DFT results

We ran r2SCAN+rVV10 on Sr2As (space group Fm-3m) and found that its cell volume per atom is 34 Å³ per atom. When Y3Al11 (space group Immm) is calculated with r²SCAN, the imaginary part of the dielectric constant due to interband transitions at 0.5 eV is 102, the imaginary part of the dielectric constant due to interband transitions at 0.75 eV is 72, the imaginary part of the dielectric constant due to interband transitions at 1 eV is 55, the imaginary part of the dielectric constant due to interband transitions at 1.25 eV is 44, the imaginary part of the dielectric constant due to interband transitions at 1.5 eV is 37 and the imaginary part of the dielectric constant due to interband transitions at 2 eV is 32.